First-principles data

| crystal | case | theory | magnetic moment [μB per atom] |
|---|---|---|---|
| Ca-Ni-Ga compound CaNi2Ga2 | (100) thin film, ~8 Å thick, outermost Ca replaced by Eu | r2SCAN | 0.7 |